DFT results

Q: What does r²SCAN+rVV10 give for Sn2Au3Yb2 (space group No. 166)?
A: The density is 12.75 g/cm³, the energy above competing phases is -12 meV/atom, the cohesive energy is 4.03 eV/atom and the states at Fermi level is 0.60 per eV per atom.